1. CH₂ on the 2×1 Si(100) surface, each dimer half OH- and half H-terminated, with the OH ends all on one side of the row, associative (non-dissociative) adsorption at 0.85 nm⁻²: r²SCAN+rVV10 (remark: at best metastable, as a reacted form is lower in r2SCAN+rVV10; a bond of the surface opens) deformation energy of the surface 2.88 eV, deformation energy of the adsorbate 0.31 eV, interaction energy of the deformed adsorbate and surface -4.84 eV, nonlocal dispersion term of the adsorption energy -0.14 eV, zero-point energy change on adsorption 0.22 eV, highest harmonic wavenumber of the adsorbate 3074 cm-1
2. BF3 adsorbed on a free monolayer of MoS2, coverage 0.72 per nm², intact: r²SCAN+rVV10 deformation energy of the surface 0.00 eV, deformation energy of the adsorbate 0.01 eV, interaction energy of the deformed adsorbate and surface -0.27 eV, nonlocal dispersion term of the adsorption energy -0.15 eV, zero-point energy change on adsorption 0.01 eV, highest harmonic wavenumber of the adsorbate 1437 cm-1
3. AlCl3 adsorbed on TiN(111), with a full layer of NH in the places of the next N, coverage 1.08 per nm², intact: r²SCAN+rVV10 (remark: an idealized termination; a bond of the surface opens) deformation energy of the surface 1.21 eV, deformation energy of the adsorbate 1.45 eV, interaction energy of the deformed adsorbate and surface -5.03 eV, nonlocal dispersion term of the adsorption energy -0.44 eV, zero-point energy change on adsorption 0.03 eV, highest harmonic wavenumber of the adsorbate 755 cm-1
4. pyridine adsorbed on bare α-quartz SiO2(0001), closed by siloxane bridges, coverage 0.70 per nm², intact: r²SCAN+rVV10 deformation energy of the surface 0.01 eV, deformation energy of the adsorbate 0.00 eV, interaction energy of the deformed adsorbate and surface -0.41 eV, nonlocal dispersion term of the adsorption energy -0.27 eV
5. CoCp2 adsorbed on fluorinated monoclinic HfO2(-111), with 18.3 F per nm², associative (non-dissociative) adsorption at 0.76 nm⁻²: r²SCAN+rVV10 (remark: the surface is metastable, as it has a lower form; a bond of the surface opens) deformation energy of the surface 2.12 eV, deformation energy of the adsorbate 0.28 eV, interaction energy of the deformed adsorbate and surface -3.36 eV, nonlocal dispersion term of the adsorption energy -0.46 eV
6. Ga(NEt2)3 adsorbed on hydroxylated α-Al2O3(0001), with 15.3 bridging OH per nm², associative (non-dissociative) adsorption at 0.73 nm⁻²: r²SCAN+rVV10 (remark: a bond of the surface opens) deformation energy of the surface 0.92 eV, deformation energy of the adsorbate 1.36 eV, interaction energy of the deformed adsorbate and surface -3.62 eV, nonlocal dispersion term of the adsorption energy -1.02 eV
7. BF₃ on p(2×1)-O/Mo(110), 0.5 ML O in threefold hollows, associative (non-dissociative) adsorption at 0.89 nm⁻²: r²SCAN+rVV10 deformation energy of the surface 0.25 eV, deformation energy of the adsorbate 1.64 eV, interaction energy of the deformed adsorbate and surface -2.78 eV, nonlocal dispersion term of the adsorption energy -0.26 eV, zero-point energy change on adsorption 0.02 eV, highest harmonic wavenumber of the adsorbate 1309 cm-1
8. clean NiSi(010) with adsorbed MoOCl₄, face indexed in Pnma with b the shortest axis, associative (non-dissociative) adsorption at 0.89 nm⁻²: r²SCAN+rVV10 (remark: the thin slab distorts; the surface is metastable, as it has a lower form; at best metastable, as a reacted form is lower in r2SCAN+rVV10) deformation energy of the surface 0.43 eV, deformation energy of the adsorbate 3.16 eV, interaction energy of the deformed adsorbate and surface -7.92 eV, nonlocal dispersion term of the adsorption energy -0.66 eV, zero-point energy change on adsorption 0.02 eV, highest harmonic wavenumber of the adsorbate 759 cm-1